Formula, Symmetry, System, Method, Result
zinc-blende gallium monophosphide, -, C_Ga, DD-RSH-CAM, "d_min(C–P), q = +1 1.99 Å; Δr(C) from the lattice site, q = +1 0.02 Å; d_min(C–P), q = 0 1.87 Å; Δr(C) from the lattice site, q = 0 0.43 Å; d_min(C–P), q = -1 1.82 Å; Δr(C) from the lattice site, q = -1 0.87 Å"
zinc-blende AlP, F-43m, interstitial C, DD-RSH-CAM, "d_min(C–P), q = +2 1.62 Å; d_min(C–P), q = +1 1.65 Å; d_min(C–P), q = 0 1.70 Å; d_min(C–P), q = -1 1.76 Å; d_min(C–P), q = -2 1.86 Å"
zinc-blende indium monophosphide, -, C_In, HSE06, "d_min(C–P), q = +1 2.00 Å; Δr(C) from the lattice site, q = +1 0.03 Å; d_min(C–P), q = 0 1.85 Å; Δr(C) from the lattice site, q = 0 0.65 Å; d_min(C–P), q = -1 1.82 Å; Δr(C) from the lattice site, q = -1 0.92 Å"